Computed values

| formula | space group | functional | remark | formation energy per atom [eV per atom] |
|---|---|---|---|---|
| tetragonal ordered Mg<sub>0.5</sub>Cd<sub>0.5</sub>Se<sub>0.5</sub>S<sub>0.5</sub> | I4<sub>1</sub>md | PET-MAD-S 1.6 (machine-learned potential) | - | -1.12 |
| rhombohedral As3 Cd2 K1 Mg2 | R-3m | r²SCAN | - | -0.60 |
| tetragonal Ir1 Nb2 Ta1 | P4<sub>2</sub>/mmc | PBEsol | - | -0.45 |
| PbSn3Se4 | Cmmm | revTPSS | - | -0.52 |
| NbNi6Ga | P-6m2 | HSE06 | doubtful: it includes the strain energy of another functional's geometry | -0.20 |
| cubic Ag1 Au1 In1 | F-43m | rSCAN | - | -0.10 |
| tetragonal Ag1 Pd3 Zr2 | P4mm | LAK | - | -0.55 |
| CsInBr3 | Imm2 | PBEsol+D3(BJ) | doubtful: it includes the strain energy of another functional's geometry | -1.41 |